Computed values

Compound; Space group; Case; Functional; Remark; Result
the gas-phase dissociation CoCp(CO)(PH3) → CoCp(PH3) + CO; -; -; PBE0-D3(BJ)//ωB97X-D3(BJ); not checked against measurements; dissociation energy at 0 K 1.32 eV
W-for-Cu substitution at the (101)[010] symmetric tilt grain boundary in the θ phase CuAl2; -; A = 0.92 nm² per solute; DFT-r2SCAN; "not checked against measurements; a lower structure of the clean boundary exists"; minimum segregation energy over all sites, relative to a substitutional site in bulk CuAl2 (negative if bound) -0.13 eV
amorphous InGaZnO4 with a low mass density of 5.53 g cm⁻³; -; "In atom (bonded to 5 O; 2.87 Å from the defect) at an O vacancy holding one H (charge -1; as H on metal; the missing O was bonded to 2 In and 1 Ga; nearest metals In at 1.4 Å, In at 2.1 Å, Ga at 2.7 Å, Ga at 3.2 Å and Zn at 3.2 Å)"; HSE06 on r2SCAN geometries; "such values missed their lab check, which had only other elements; a learned potential made the glass; it may ionize in a larger cell; metals trap two of the electrons, and in HSE06 such forms are almost never as stable as charge +1"; C_Q(¹¹⁵In) -92 MHz
Si(100)-(2×1), with one NH2 and one H on each dimer, and every NH2 on the same side of the row; -; "Cl atom (bonded to Al; one of 3 alike) of intact adsorbed AlCl3, coverage 0.85 per nm²"; HSE06 ΔSCF on r2SCAN+rVV10 geometries; its lab check passed, but had no case like this; Cl 2p3/2 XPS peak position on a binding-energy scale zeroed at the adsorbate-free surface's vacuum level and calibrated with one measured line 203.36 eV
hydroxylated α-Al2O3(0001), with 5.1 terminal OH and 5.1 bridging OH per nm²; -; reaction O-H* + Hf(NEtMe)4 → O-Hf(NEtMe)3* + HNEtMe (first ligand exchange), 1.37 nm² surface cell; HSE06-D3(BJ)//r2SCAN+rVV10; not checked against measurements; "adsorption energy of the reactant before it reacts (negative values mean binding) -0.99 eV; energy change on going from the separated reactants to the separated products -1.56 eV; best-site reaction energy including product desorption, from separated reactants to separated products (best of the sites found) -1.67 eV; reaction energy ΔE, separated reactants → adsorbed products (before desorption) -1.98 eV; product desorption energy 0.42 eV"
TiSi2; Fddd; free-standing (001) slab, 0.64 nm thick,, axes chosen so that a < b < c, 3-atomic-layer slab, ordered nitrogen overlayer on the upper surface, coverage 5.1 atoms nm⁻², 300 K, current in the [1-10] direction; DFT-r2SCAN; not checked against measurements; "width-normalized ballistic conductance 2.27 G₀/nm; Sharvin conductance per unit area 0.275 ×10¹⁵ S/m²; ballistic conductance per unit area relative to bulk 0.442; σ/σ_bulk in the constant relaxation time approximation with τ = τ_bulk 0.208; G_bal/G_bal,clean along the same crystal direction 0.554"
bare Ir(111); -; "surface Ir atom (bonded to 9 Ir, and to F of the adsorbate; level with the adsorbate-free surface's top heavy atom; one of 2 alike) beside reacted NF3 (split into FN (on Ir) and 2 × F (on Ir)), coverage 0.98 per nm²"; PBEsol ΔSCF on r2SCAN+rVV10 geometries; "its lab check passed, but had no case like this; other products may be lower"; "Ir 4f7/2 binding energy (referenced to the Fermi level, calibrated to one measured line) 60.95 eV; Ir 4f7/2 BE shift from the substrate signal 0.15 eV"
bare (110) face of molybdenum; -; "reaction MoO2Cl2 → MoO2Cl* + Cl* at a full inhibitor layer of acetylacetone (enol) (bound by Hacac → C5H7O2* + ½ H2; 3.3 per nm²), less one molecule per cell,, 1.54 nm² supercell"; optB88-vdW//r2SCAN+rVV10; "not checked against measurements; its electronic state is in doubt"; energy change of reaction from isolated reactants to adsorbed products -2.39 eV
reaction CH3CF=CH2(g) + e⁻ → CH3CCH2(g) + F⁺(g) + 2e⁻; -; parent molecule: 2-fluoropropene; B2GP-PLYP-D3(BJ)//ωB97X-D3(BJ); this method's mean absolute error is over its lab check's limit; thermodynamic threshold (T = 0 K) 22.63 eV
a-InGaZnO (In:Ga:Zn = 3:1:2); -; "O atom (bonded to 2 In and 2 Zn; 2.43 Å from the defect) at interstitial H (charge -1; as H on metal; nearest metals Zn at 1.8 Å, In at 1.9 Å, In at 2.8 Å, Zn at 3.1 Å and Ga at 3.3 Å)"; HSE06 on r2SCAN geometries; "such values missed their lab check; a learned potential made the glass; usually not the lowest form at this charge"; NQCC C_Q for ¹⁷O -2.91 MHz
OH⁻ attack on SiH(SiH3)2-H (a cluster representing silicon) with Si–H cleavage in water; -; 6 added explicit waters, c(etchant) = 1 mol/L, along the associative path; ωB97M-V/SMD//B3LYP-D4; this method missed its lab check; "gas-phase ΔEel part of the activation Gibbs energy at 25 °C 12.4 kJ/mol; contribution of implicit solvation to the free energy of activation at 25 °C 11.2 kJ/mol; ZPE correction to the activation free energy at 25 °C -4.0 kJ/mol; thermal enthalpy component of the free energy barrier at 25 °C 1.7 kJ/mol; entropic contribution (−TΔS‡) to the Gibbs free energy of activation at 25 °C 47.8 kJ/mol"
S_Pd point defect in a free-standing Cairo-pentagonal PdS2 monolayer; -; -; rev-vdW-DF2; such values missed their lab check; "donor level (+/0) above Ev -0.36 eV; donor level (+/0) below Ec 1.66 eV; defect level ε(+1/0) with respect to the vacuum level -6.14 eV; acceptor level (0/−) above Ev 1.91 eV; acceptor level (0/−) below Ec -0.61 eV; defect level ε(0/-1) with respect to the vacuum level -3.87 eV"
cleavage of cyclo[C(CH2CH3)(SiCl3)CHCHCHCH]* into (EtCp)* and SiCl3* on the Si-terminated (011) facet of IrSi (cell edges b < a < c); -; -; rev-vdW-DF2; "this method missed its lab check; only an estimate, as no saddle converged"; "ETS − EIS, with the adsorbed reactant as initial state 1.97 eV; apparent activation energy relative to the gas-phase reactant 0.11 eV"
gas-phase reaction MoO2Br2 + Si(OH)2(OSiH3)2 → MoO(OSi(OH)(OSiH3)2)(OH)Br2; -; "second reactant: a molecular model of a geminal silanol; surface modeled: silica"; ωB97M-V//ωB97X-D3(BJ); -; "quantum tunnelling correction factor at 100 °C from the Eckart model for the highest transition state 4.3; quantum tunnelling correction factor at 200 °C from the Eckart model for the highest transition state 2.3; quantum tunnelling correction factor at 300 °C from the Eckart model for the highest transition state 1.8; quantum tunnelling correction factor at 400 °C from the Eckart model for the highest transition state 1.5"
(0001) face of low quartz (α-SiO2), terminated by geminal silanols at 9.7 per nm²; -; Al atom (bonded to O and 2 C, and to O of the surface) of intact adsorbed AlMe2(OiPr), surface coverage 0.70 nm⁻²; r2SCAN ΔSCF on r2SCAN+rVV10 geometries; not checked against measurements; "ΔEb(Al 2p3/2) relative to the Al site with bonds to O and 2 C in an isolated Me2Al(OiPr) molecule -0.90 eV; initial-state part of the Al 2p3/2 shift (relative to Al bonded to O and 2 C in gaseous AlMe2(OiPr)) -0.12 eV; final-state (screening) part of the Al 2p3/2 shift (relative to Al bonded to O and 2 C in gaseous AlMe2(OiPr)) -0.78 eV"
substitutional Ni at a lattice site 0.8 Å below the stepped Ru(10-15) surface; -; -; RPBE on rescaled rev-vdW-DF2 geometries; the same calculation in rev-vdW-DF2 missed its lab check on pure metals; "substitution energy relative to bulk Ru and ferromagnetic bulk Ni 0.02 eV; solute segregation energy (zero at the corresponding site 3.9 Å deep, negative where this site is more stable) -0.31 eV"